DFT results

We ran HSE06 on Ga substituting for Ni (next to 4 B, 6 Co, 1 Fe and 4 Ni) in FeCo4Ni3B4 [Amm2] (1 in 9) and found that its maximum local spin moment is 3.017 μB.